## Ti2NbIr in P42/mmc
r²SCAN results
perceptual lightness L*: 84
colour parameter a*: -2
b* value: 5
C*: 5

## Zr₅Zn₄Al in P4/mmm, no. 123
r²SCAN results
perceptual lightness L*: 80
colour parameter a*: -2
b* value: 2
C*: 3

## Sr₂CuAuP₂ in P6̄m2, no. 187
r²SCAN results
perceptual lightness L*: 73
colour parameter a*: -1
b* value: 1
C*: 1

## NbIr4Zn3 in P4/mmm
r²SCAN results
perceptual lightness L*: 77
colour parameter a*: 0.00
b* value: -5
C*: 5

## TiV₅W₄ in P4/mmm, no. 123
r²SCAN results
perceptual lightness L*: 79
colour parameter a*: 0.00
b* value: 1
C*: 1

## La₂Zn₃Ge₆ in Cmcm, no. 63
r²SCAN results
perceptual lightness L*: 80
colour parameter a*: -1
b* value: 0.00
C*: 1

## Hf₂Ru₅GeB₂ in P4/mbm, no. 127
r²SCAN results
perceptual lightness L*: 73
colour parameter a*: 1
b* value: -3
C*: 3

## Au₂TaAl in P4mm, no. 99
r²SCAN results
perceptual lightness L*: 80
colour parameter a*: -1
b* value: 3
C*: 3